Calculated properties

Nb5Mo4Fe (P4/mmm) / AM05 / magnetic moment 0.08 μB/atom
Co1 Hf3 Nb1 Ru3 (Amm2, #38) / DFT-r2SCAN / magnetic moment 0.22 μB/atom
KNa2Cl3 (P-3m1) / PBEsol0 / computed min. direct gap 7.081 eV
Fe7 Pt1 (Cmmm, #65), (010)-plane biaxial strain: -1% / PET-OMat-S (machine-learned potential) / strain energy 2.544 meV atom⁻¹ / mean in-plane stress σ∥ (positive = tensile) -3.397 GPa
germanium(IV) sulfide (I-42d, #122), (100)-plane biaxial strain: +1% / DFT-HSE06 / computed bandgap 3.80 eV [measured: unstrained GeS2 (amorphous): optical gap = 3.2 eV (298 K, approximate)]
C2 N1 Si3 W6 (P2, #3), (001)-plane biaxial strain: -0.5% / DFT-HSE06 / atomic volume 12.8 Å³ per atom
Nb1 O8 Ta1 V2 (Pnc2, #30), at 12 GPa / WC / computed bandgap 0.00 eV
CoIr3 (Pm-3m), +2.4% biaxial strain in the (001) plane, other dimensions held / DFT-r2SCAN / mean density of states in a window of roughly ±0.2 eV centred on EF 1.500 states/eV per atom / mean Fermi velocity ⟨vF⟩ 3.830 10⁵ m/s / strain energy 35.73 meV atom⁻¹ / mean in-plane stress σ∥ (positive = tensile) 16.78 GPa
Cd3 Se1 Te3 Zn1 (Amm2, #38) / DFT-r2SCAN / heat of formation -0.60 eV/atom
B1 C2 Sc2 Ta2 (P1, #1) / SevenNet-0 (machine-learned potential) / heat of formation -0.54 eV/atom
Ca1 N2 Zr1 (Imma, #74) / DFT-r2SCAN / heat of formation -1.63 eV/atom
Ni2CuSn (P4/mmm) / DFT-HSE06 / mean density of states in a window of roughly ±0.2 eV centred on EF 0.358 states/eV per atom / mean Fermi velocity ⟨vF⟩ 6.582 10⁵ m/s / polycrystalline shear modulus in the Voigt-Reuss-Hill approximation 62.84 GPa / Young's modulus E in the Hill approximation 166.5 GPa / c11 218.5 GPa / c12 114.6 GPa
Nb2Au3 (I4/mmm) / PET-MAD-S 1.6 (machine-learned potential) / heat of formation -0.15 eV/atom
Al2 As1 In4 N5 (P3m1, #156), lattice fixed to that of In4Ga2N5As / r2SCAN+rVV10 / computed bandgap 0.00 eV
Ag6 Au2 Bi1 (Immm, #71), sheared by +1.5% between the [100] and [001] axes / DFT-r2SCAN / mean nearest-neighbor separation 2.849 Å / minimum first-shell coordination distance d_min of Au 2.902 Å / largest Au–ligand distance in the first coordination shell 3.093 Å
Bi1 Li2 P1 S2 Se2 (Pm, #6) / DFT-HSE06 / computed min. direct gap 0.304 eV
Ir1 Li1 Sn1 Ti1 (F-43m, #216) / DFT-HSE06 / c44 106.0 GPa / Voigt-Reuss-Hill Poisson ratio ν_VRH 0.289 / longitudinal sound speed in the polycrystalline material 5.231 km s⁻¹ / S-wave velocity of the polycrystalline material 2.850 km s⁻¹ / ΘD (elastic) 381.7 K
Ag1 Cu1 In4 (C2/m, #12) / PET-OMat-S (machine-learned potential) / lowest zone-centre optic mode frequency (negative when imaginary) 30.85 cm-1
Hf2 S1 Se7 Sn2 (P3m1, #156) / DFT-HSE06 / computed bandgap 1.12 eV
Mg1 S1 Se1 Zn1 (R3m, #160) / DFT-PBEsol / computed min. direct gap 1.631 eV
Nb2 Ru6 Ta3 Ti1 (P4mm, #99) / optB88-vdW / mean density of states in a window of roughly ±0.4 eV centred on EF 0.868 states/eV per atom
Mn1 O8 Sn2 Ta1 (Imm2, #44) / DFT-r2SCAN / heat of formation -2.24 eV/atom
copper(I) dicyanamide (Cmcm, #63) / MACE-MPA-0+D3(BJ) (machine-learned potential) (remark: doubtful: it relaxed to a cell whose proportions differ from the given one's by over 8%) / heat of formation 0.27 eV/atom
hexagonal lanthana (P-3m1, #164), sheared by +3.6% between the [0001] and [1-100] axes / DFT-PBEsol (remark: doubtful) / hole effective mass (harmonic mean over directions) 1.506 mₑ